B2 PdAl by DFT (PBEsol) → density 7.832 g/cm3, average nearest-neighbor distance ⟨d_NN⟩ 2.639 Å, lattice parameter a 3.047 Å, average Pd-site bond length (8 nearest neighbors) 2.639 Å [experiment: density 7.812 g/cm³ (cubic, phase stable above 1128 K, X-ray), a = 3.036 Å (CsCl type, high-temperature phase)]
Al1 As5 In6 N2 [Cm] by DFT (r2SCAN) → density 5.689 g/cm3, average nearest-neighbor distance ⟨d_NN⟩ 2.353 Å, lattice parameter a 17.43 Å, b-axis lattice constant 4.047 Å, lattice parameter c 9.905 Å, lattice parameter β (conventional cell) 110.8 °
Ta1 V1 [Cmmm] by DFT (PBE) → density 11.98 g/cm3, average nearest-neighbor distance ⟨d_NN⟩ 2.703 Å, lattice parameter a 3.213 Å, b-axis lattice constant 4.602 Å, lattice parameter c 4.348 Å, average V-site bond length (12 nearest neighbors) 2.892 Å
K2 Li8 Nb1 O10 V1 [P1] by DFT (PBEsol) → density 3.120 g/cm3, average nearest-neighbor distance ⟨d_NN⟩ 1.955 Å, lattice parameter a 5.634 Å, b-axis lattice constant 5.857 Å, lattice parameter c 8.199 Å, average V-site bond length (5 nearest neighbors) 1.838 Å
As2 Pd2 Sr1 [I4/mmm] by DFT (PBE) → density 7.324 g/cm3, average nearest-neighbor distance ⟨d_NN⟩ 2.735 Å, lattice parameter a 4.440 Å, lattice parameter c 10.36 Å, average Sr-site bond length (16 nearest neighbors) 3.403 Å [experiment: a = 4.383, c = 10.179 Å]
C1 O4 Sn1 [Cc] by DFT (PBEsol) → density 4.493 g/cm3, average nearest-neighbor distance ⟨d_NN⟩ 1.488 Å, lattice parameter a 7.970 Å, b-axis lattice constant 4.921 Å, lattice parameter c 7.729 Å, lattice parameter β (conventional cell) 108.3 °
Ca1 O6 Sr1 Ti2 [P4/mmm] by DFT (r2SCAN) → density 4.520 g/cm3, average nearest-neighbor distance ⟨d_NN⟩ 2.096 Å, lattice parameter a 3.886 Å, lattice parameter c 7.769 Å, average Sr-site bond length (12 nearest neighbors) 2.768 Å
Ga2AlN2Sb [Cm] by DFT (PBE) → density 5.513 g/cm3, average nearest-neighbor distance ⟨d_NN⟩ 2.096 Å, lattice parameter a 12.67 Å, b-axis lattice constant 3.210 Å, lattice parameter c 5.067 Å, lattice parameter β (conventional cell) 112.4 °
full-Heusler MnRh2Ti by DFT (PBEsol) → density 9.203 g/cm3, average nearest-neighbor distance ⟨d_NN⟩ 2.625 Å, lattice parameter a 6.062 Å, average Ti-site bond length (8 nearest neighbors) 2.625 Å
Bi1 O4 Ta1 [Cmmm] by DFT (PBEsol) → density 8.909 g/cm3, average nearest-neighbor distance ⟨d_NN⟩ 2.041 Å, lattice parameter a 7.198 Å, b-axis lattice constant 7.306 Å, lattice parameter c 3.218 Å, average Ta-site bond length (6 nearest neighbors) 2.014 Å [experiment: Bi1 O4 Ta1 (phase not stated): density 9.149 g/cm³ (from XRD lattice parameters)]
Al3 N4 Y1 [Cm] by DFT (PBEsol) → density 3.852 g/cm3, average nearest-neighbor distance ⟨d_NN⟩ 1.931 Å, lattice parameter a 11.82 Å, b-axis lattice constant 3.273 Å, lattice parameter c 5.735 Å, lattice parameter β (conventional cell) 118.6 °
As2 B1 In7 P6 [Pm] by DFT (LDA) → density 5.098 g/cm3, average nearest-neighbor distance ⟨d_NN⟩ 2.384 Å, lattice parameter a 7.010 Å, b-axis lattice constant 4.049 Å, lattice parameter c 13.39 Å, lattice parameter β (conventional cell) 99.58 °